| Formula | Space group | Method | Calculated energy band gap [eV] |
|---|---|---|---|
| Sr3Bi2Te6 | R-3m | HSE06+D3 | 1.05 |